Simulation summary

DFT (PBEsol) predicts that orthorhombic MgSiN2 (space group Pna21) (+1% uniaxial strain along [100]) has an electron effective mass of 0.35 electron masses.

LAK gives Cs₃BrI₂ (space group P4/mmm) (+1% biaxial strain in the (001) plane) an electron effective mass of 0.50 electron masses.

DFT (PBEsol) predicts that PbHgSSe (space group P63mc) (remark: doubtful) has an electron effective mass of 0.09 electron masses.

DFT (PBEsol) predicts that Al₅BP₆ (space group P3m1) has an electron effective mass of 0.22 electron masses.

DFT (PBEsol) predicts that Ti3SiO8 (space group C2) (remark: doubtful) has an electron effective mass of 1.44 electron masses.

DFT (PBEsol) predicts that AlPb₂NbO₆ (space group Pmm2) (on the lattice of ScPb2NbO6) (remark: doubtful) has an electron effective mass of 1.32 electron masses.

mBJ predicts that Si₂GeO₆ (space group C222) (-1% biaxial strain in the (010) plane) has an electron effective mass of 0.63 electron masses.

LDA+U predicts that MgSiO3 (space group R32) has an electron effective mass of 0.38 electron masses.